Compound  Functional  Remark  Energy of the substitutional In above the most stable state of In there [eV]  Energy of the pair of substitutional In and a vacancy on Ru sites above the most stable state of In there [eV]
indium diffusion along the (10-12)[1-210] symmetric tilt grain boundary in hexagonal close-packed ruthenium  DFT (PBEsol)  the same calculation in r2SCAN missed its lab check  0.00  1.06